Computed values

- bare AlN(10-10), etch step *Al + *NH2 + HF(g) → *Al-F + NH3(g) (HF turning NH2 into NH3; once the site has reacted with 2 HF), 0.93 nm² cell: r2SCAN+rVV10 final-state length of the newly formed Al–F bond 1.80 angstrom